Simulation summary

VPd3 [Pm-3m], +2.25% uniaxial strain along [111] by DFT-r2SCAN (remark: not the ground state) => frequency of the lowest Γ-point optical mode (negative values denote imaginary frequencies) 121.2 cm⁻¹
Mo2N [P-31m], same cell size and shape as V2N by DFT-PBEsol => frequency of the lowest Γ-point optical mode (negative values denote imaginary frequencies) 156.1 cm⁻¹
Co3Si2 [R-3m], same cell size and shape as Co3Ge2 by MACE-MPA-0 (machine-learned potential) => frequency of the lowest Γ-point optical mode (negative values denote imaginary frequencies) 49.61 cm⁻¹
In3NAs2 [P3m1] by DFT (LDA) => frequency of the lowest Γ-point optical mode (negative values denote imaginary frequencies) 35.09 cm⁻¹
Cs4SiGeS6 [Cm], at 8 GPa by DFT-HSE06 => frequency of the lowest Γ-point optical mode (negative values denote imaginary frequencies) 14.67 cm⁻¹
Rb2TiCl4Br2 [I4/mmm], +2.4% (001) biaxial strain by DFT-PBEsol => frequency of the lowest Γ-point optical mode (negative values denote imaginary frequencies) 17.93 cm⁻¹
AlGeTe2 [R-3m], on the lattice of InGeTe2 by vdW-DF => frequency of the lowest Γ-point optical mode (negative values denote imaginary frequencies) -96.34 cm⁻¹
antifluorite Li2Te [Fm-3m], -1.5% biaxial strain in the (001) plane by LC-ωPBE => frequency of the lowest Γ-point optical mode (negative values denote imaginary frequencies) 275.7 cm⁻¹
Pb3SnS2Te2 [P3m1], at 6 gigapascals by DFT-r2SCAN => frequency of the lowest Γ-point optical mode (negative values denote imaginary frequencies) -26.12 cm⁻¹
Ti3InN2 [P63/mmc] by SevenNet-l3i5 (machine-learned potential) => frequency of the lowest Γ-point optical mode (negative values denote imaginary frequencies) 49.14 cm⁻¹
InGaPAs [R3m], -4.5% (0001) biaxial strain by DFT (LDA) => frequency of the lowest Γ-point optical mode (negative values denote imaginary frequencies) 37.81 cm⁻¹
PbPtS2Se2 [Imm2] by PET-OMat-S (machine-learned potential) => frequency of the lowest Γ-point optical mode (negative values denote imaginary frequencies) 36.07 cm⁻¹
HfZrMoAu [F-43m] by PET-OMat-S (machine-learned potential) => frequency of the lowest Γ-point optical mode (negative values denote imaginary frequencies) 117.7 cm⁻¹
Al2B4N3P3 [C222] by PET-OMat-S (machine-learned potential) => frequency of the lowest Γ-point optical mode (negative values denote imaginary frequencies) 175.7 cm⁻¹, directionally averaged lattice thermal conductivity κL at 300 K 25.68 W/m·K, orientation-averaged phonon thermal conductivity at 300 K for isotopically pure material 25.94 W/m·K
LiTiRhGe [F-43m] by DFT-PBEsol => frequency of the lowest Γ-point optical mode (negative values denote imaginary frequencies) 201.2 cm⁻¹, ε∞ (isotropic average) 19.90, orientationally averaged refractive index in the long-wavelength limit 4.461, extraordinary minus ordinary refractive index 0.000
Sr3Zn3BiAs2H3 [R3], at 5 gigapascals by DFT-HSE06 => frequency of the lowest Γ-point optical mode (negative values denote imaginary frequencies) 75.54 cm⁻¹
full-Heusler TaFe2Al [Fm-3m] by DFT-r2SCAN => frequency of the lowest Γ-point optical mode (negative values denote imaginary frequencies) 222.8 cm⁻¹, directionally averaged lattice thermal conductivity κL at 300 K 34.75 W/m·K, orientation-averaged phonon thermal conductivity at 300 K for isotopically pure material 35.28 W/m·K
InGa3P4 [P3m1], -3.6% (10-10) biaxial strain by r²SCAN+D3(BJ) => frequency of the lowest Γ-point optical mode (negative values denote imaginary frequencies) 45.72 cm⁻¹
Mg2TiO4 [P-3m1], +4.5% shear strain between [1-100] and [0001] by DFT-PBEsol => frequency of the lowest Γ-point optical mode (negative values denote imaginary frequencies) 90.45 cm⁻¹, ε∞ (isotropic average) 3.517, orientationally averaged refractive index in the long-wavelength limit 1.875; vs experimental value: unstrained Mg2TiO4 (cubic, Fd-3m): refractive index = 1.959 (at 589 nm)
NiAs-type NbS, uniaxial [1-100] strain of +1% by DFT (LDA) => frequency of the lowest Γ-point optical mode (negative values denote imaginary frequencies) 155.9 cm⁻¹
MgY2GeN4 [I-42m] by PET-OMat-S (machine-learned potential) => frequency of the lowest Γ-point optical mode (negative values denote imaginary frequencies) 164.7 cm⁻¹
PdSe2Cl6 [P-1], at 4 gigapascals by r²SCAN+D3(BJ) => frequency of the lowest Γ-point optical mode (negative values denote imaginary frequencies) 47.38 cm⁻¹
GaNbO4 [F-43m] by MACE-MPA-0 (machine-learned potential) => frequency of the lowest Γ-point optical mode (negative values denote imaginary frequencies) -34.65 cm⁻¹
PbO [I4/m] by rVV10 => frequency of the lowest Γ-point optical mode (negative values denote imaginary frequencies) 26.70 cm⁻¹
CaAuAgGe2 [I-4m2] by PET-OMat-S (machine-learned potential) => frequency of the lowest Γ-point optical mode (negative values denote imaginary frequencies) 52.70 cm⁻¹
LaHS2 [P21/m], uniaxial [100] strain of -2% by HISS => frequency of the lowest Γ-point optical mode (negative values denote imaginary frequencies) 70.71 cm⁻¹
Fr2CsAgF6 [Fm-3m] by DFT-HSE06 (remark: doubtful: the run may have ended in a false, metastable or unconverged electronic or spin state) => frequency of the lowest Γ-point optical mode (negative values denote imaginary frequencies) -2017 cm⁻¹
Ge3Si2C [P3m1], +1% biaxial strain in (10-10), no Poisson relaxation by DFT-PBEsol => frequency of the lowest Γ-point optical mode (negative values denote imaginary frequencies) 70.93 cm⁻¹
RhCu2Al2 [P3m1] by DFT-PBEsol => frequency of the lowest Γ-point optical mode (negative values denote imaginary frequencies) 135.4 cm⁻¹
Ti4Pt4In2BiSb [I-4], uniaxial [110] strain of +1.5% by DFT-r2SCAN => frequency of the lowest Γ-point optical mode (negative values denote imaginary frequencies) 73.61 cm⁻¹
Mg2SeTe [R3m] by DFT-PBEsol => frequency of the lowest Γ-point optical mode (negative values denote imaginary frequencies) 44.11 cm⁻¹, ε∞ (isotropic average) 5.309, orientationally averaged refractive index in the long-wavelength limit 2.304
In3AlP3As [Cm] by DFT-r2SCAN => frequency of the lowest Γ-point optical mode (negative values denote imaginary frequencies) 52.29 cm⁻¹